Simulation summary

At the LAK on r2SCAN geometries level, a Zn atom (bonded to 3 O and 1 H; to 5 O without the defect; 1.69 Å from the defect) at an O vacancy holding one H (charge -1; as H on metal; the missing O was bonded to 1 Ga and 3 Zn; nearest metals Zn at 2.0 Å, Ga at 2.2 Å, Zn at 2.5 Å, Zn at 2.5 Å and Zn at 2.7 Å) in a-InGaZnO4 at a low density of 5.53 g/cm³ (remark: such values missed their lab check; a learned potential made the glass; it may ionize in a larger cell; metals trap two of the electrons, and in HSE06 such forms are almost never as stable as charge +1; the sign means little, as η is near 1) shows a quadrupole coupling C_Q of ⁶⁷Zn of 19.0 MHz.
At the LAK on r2SCAN geometries level, a Zn atom (bonded to 4 O; 2.91 Å from the defect) at an O vacancy holding one H (charge -1; as H on metal; the missing O was bonded to 1 In and 2 Ga; nearest metals Ga at 1.5 Å, In at 1.6 Å, Ga at 2.3 Å, Ga at 3.3 Å and Zn at 3.6 Å) in In-Ga-Zn oxide (amorphous, 1:4:1 metal atomic ratio) (remark: such values missed their lab check; a learned potential made the glass; metals trap two of the electrons, and in HSE06 such forms are almost never as stable as charge +1) shows a quadrupole coupling C_Q of ⁶⁷Zn of -22.2 MHz.
At the r²SCAN level, a Zn atom (bonded to 4 O; 3.39 Å from the defect) at an O vacancy holding one H (charge +1; as H on metal; the missing O was bonded to 3 In and 1 Zn; nearest metals In at 1.9 Å, In at 2.5 Å, Zn at 2.6 Å, In at 2.7 Å and In at 3.3 Å) in In-Ga-Zn oxide (amorphous, 2:1:1 metal atomic ratio) (remark: such values missed their lab check; a learned potential made the glass; includes a lasting rearrangement of the glass) shows a quadrupole coupling C_Q of ⁶⁷Zn of 9.9 MHz and a field-gradient asymmetry η of 0.85.
At the LAK on r2SCAN geometries level, a Zn atom (bonded to 5 O; 3.75 Å from the defect) at interstitial H (charge -1; as a hydroxyl; nearest metals Zn at 2.4 Å, Zn at 2.5 Å, Ga at 2.5 Å, Ga at 2.8 Å and In at 3.2 Å) in In-Ga-Zn oxide (amorphous, 1:1:4 metal atomic ratio) (remark: such values missed their lab check; a learned potential made the glass; it may ionize in a larger cell; metals trap two of the electrons, and in HSE06 such forms are almost never as stable as charge +1; includes a lasting rearrangement of the glass; the sign means little, as η is near 1) shows a quadrupole coupling C_Q of ⁶⁷Zn of -23.5 MHz.
According to r²SCAN, a Zn atom (bonded to 4 O; 3.40 Å from the defect) (the lower in coupling of 2 such) at an O vacancy (charge 0; the missing O was bonded to 1 In and 3 Zn; nearest metals Zn at 1.6 Å, Zn at 1.8 Å, In at 1.9 Å, Zn at 3.1 Å and Zn at 3.2 Å) in a-InZnO (In:Zn = 1:3) (remark: such values missed their lab check; a learned potential made the glass; it may ionize in a larger cell) has a quadrupole coupling C_Q of ⁶⁷Zn of 16.6 MHz and a field-gradient asymmetry η of 0.41.
At the r²SCAN level, a Zn atom (bonded to 4 O; to 5 O without the defect; 2.83 Å from the defect) at an O vacancy holding one H (charge +1; as H on metal; the missing O was bonded to 1 In, 1 Ga and 2 Zn; nearest metals Ga at 1.7 Å, Zn at 2.1 Å, In at 2.5 Å, Zn at 2.8 Å and Zn at 3.5 Å) in amorphous In-Ga-Zn oxide (In:Ga:Zn = 4:2:3) (remark: such values missed their lab check; a learned potential made the glass; the sign means little, as η is near 1) shows a quadrupole coupling C_Q of ⁶⁷Zn of 24.3 MHz and a field-gradient asymmetry η of 0.99.
At the HSE06 on r2SCAN geometries level, a Zn atom (bonded to 3 O and 1 H; to 4 O without the defect; 1.72 Å from the defect) at an O vacancy holding one H (charge +1; as H on metal; the missing O was bonded to 1 In, 1 Ga and 2 Zn; nearest metals Zn at 1.9 Å, Zn at 1.9 Å, In at 2.3 Å, Ga at 2.9 Å and Ga at 3.6 Å) in In-Ga-Zn oxide (amorphous, 1:1:2 metal atomic ratio) (remark: such values missed their lab check; a learned potential made the glass) shows a quadrupole coupling C_Q of ⁶⁷Zn of -9.5 MHz.
At the r²SCAN level, a Zn atom (bonded to 4 O; 3.74 Å from the defect) at an O vacancy holding one H (charge +1; as H on metal; the missing O was bonded to 1 In, 1 Ga and 1 Zn; nearest metals Ga at 1.8 Å, Zn at 2.0 Å, In at 2.5 Å, Zn at 3.3 Å and In at 3.8 Å) in amorphous In-Ga-Zn oxide (In:Ga:Zn = 5:1:6) (remark: such values missed their lab check; a learned potential made the glass) shows a quadrupole coupling C_Q of ⁶⁷Zn of 38.2 MHz and a field-gradient asymmetry η of 0.43.
At the LAK on r2SCAN geometries level, a Zn atom (bonded to 4 O; 2.59 Å from the defect) at interstitial H (charge -1; as a hydroxyl; nearest metals Ga at 2.4 Å, Zn at 2.5 Å, Zn at 2.6 Å, Zn at 2.7 Å and Ga at 2.9 Å) in In-Ga-Zn oxide (amorphous, 1:3:6 metal atomic ratio) (remark: such values missed their lab check; a learned potential made the glass; metals trap two of the electrons, and in HSE06 such forms are almost never as stable as charge +1; includes a lasting rearrangement of the glass) shows a quadrupole coupling C_Q of ⁶⁷Zn of 17.9 MHz.
According to r²SCAN, a Zn atom (bonded to 4 O at 1.90 to 2.00 Å) in In-Ga-Zn oxide (amorphous, 1:2:1 metal atomic ratio) (non-defective cell, melt-quench realization 2) (remark: such values missed their lab check; a learned potential made the glass) has a quadrupole coupling C_Q of ⁶⁷Zn of -19.6 MHz and a field-gradient asymmetry η of 0.16.
According to LAK on r2SCAN geometries, a Zn atom (bonded to 4 O; 3.61 Å from the defect) at an O vacancy holding one H (charge -1; as H on metal; the missing O was bonded to 3 In; nearest metals In at 2.1 Å, In at 2.1 Å, In at 2.3 Å, In at 3.5 Å and Zn at 3.5 Å) in a-InZnO (In:Zn = 1:5) (remark: such values missed their lab check; a learned potential made the glass; it may ionize in a larger cell; metals trap two of the electrons, and in HSE06 such forms are almost never as stable as charge +1) has a quadrupole coupling C_Q of ⁶⁷Zn of 16.2 MHz.
According to HSE06 on r2SCAN geometries, a Zn atom (bonded to 4 O; 2.70 Å from the defect) at an O vacancy (charge 0; the missing O was bonded to 2 In and 1 Ga; nearest metals Ga at 1.6 Å, In at 1.7 Å, In at 2.2 Å, Zn at 2.7 Å and Ga at 2.7 Å) in In-Ga-Zn oxide (amorphous, 1:3:2 metal atomic ratio) (remark: such values missed their lab check; a learned potential made the glass; the sign means little, as η is near 1) has a quadrupole coupling C_Q of ⁶⁷Zn of 22.0 MHz.
According to r²SCAN, a Zn atom (bonded to 5 O; to 4 O without the defect; 3.99 Å from the defect) at an O vacancy holding one H (charge -1; as H on metal; the missing O was bonded to 2 In, 1 Ga and 1 Zn; nearest metals Ga at 2.1 Å, In at 2.1 Å, Zn at 2.4 Å, In at 2.5 Å and In at 3.6 Å) in In-Ga-Zn oxide (amorphous, 3:2:1 metal atomic ratio) (remark: such values missed their lab check; a learned potential made the glass; metals trap two of the electrons, and in HSE06 such forms are almost never as stable as charge +1; includes a lasting rearrangement of the glass) has a quadrupole coupling C_Q of ⁶⁷Zn of -32.5 MHz and a field-gradient asymmetry η of 0.85.
According to r²SCAN, a Zn atom (bonded to 5 O; to 4 O without the defect; 3.96 Å from the defect) at interstitial H (charge -1; as H on metal; nearest metals In at 2.0 Å, In at 2.1 Å, In at 2.3 Å, Zn at 2.8 Å and Ga at 3.4 Å) in In-Ga-Zn oxide (amorphous, 5:1:3 metal atomic ratio) (remark: such values missed their lab check; a learned potential made the glass; usually not the lowest form at this charge) has a quadrupole coupling C_Q of ⁶⁷Zn of -10.9 MHz and a field-gradient asymmetry η of 0.44.
According to r²SCAN, a Zn atom (bonded to 4 O; 3.79 Å from the defect) at an O vacancy (charge +2; the missing O was bonded to 2 Ga and 2 Zn; nearest metals Ga at 1.8 Å, Ga at 2.4 Å, Zn at 2.5 Å, Zn at 2.8 Å and Zn at 2.8 Å) in a-GaZnO (Ga:Zn = 1:1) (remark: such values missed their lab check; a learned potential made the glass; includes a lasting rearrangement of the glass) has a quadrupole coupling C_Q of ⁶⁷Zn of -20.2 MHz and a field-gradient asymmetry η of 0.60.